[r²SCAN+rVV10 with HSE06 band edges] zinc selenide (110) with a Si3Ge(112) [diamond structure (110)] overlayer (remark: not checked against measurements): valence offset (film less substrate) = 1.07 eV, conduction offset (film less substrate) = -0.45 eV
[r²SCAN+rVV10] gallium arsenide (110) with a magnesium germanium arsenide (110) overlayer (remark: not checked against measurements): valence offset (film less substrate) = -0.31 eV, conduction offset (film less substrate) = -0.02 eV
[r²SCAN+rVV10 with HSE06 band edges] silica(100) (I-42d) with a Sr3SiO(100) overlayer: valence offset (film less substrate) = 6.64 eV, conduction offset (film less substrate) = -0.50 eV
[r²SCAN+rVV10 with HSE06 band edges] silicon(110) with a barium orthotitanate (10-1) overlayer: valence offset (film less substrate) = -3.53 eV, conduction offset (film less substrate) = 1.11 eV